{"formula": "amorphous germanium-arsenic-selenium (18 at.% Ge, 26 at.% As and 56 at.% Se)", "xc": "r²SCAN with HSE06's shift", "remark": "a learned potential made the glass; this method failed a lab check: Tauc gap, between like materials", "calculated Tauc gap [eV]": 1.43}